{"formula": "SrCa3MgIn3", "sg": "R-3m", "case": "R-3m order with 25% unlike pairs", "xc": "SevenNet-0 (machine-learned potential)", "relative energy vs. the R3m ordering with 50% heteroatomic pairs [meV atom⁻¹]": 0.045}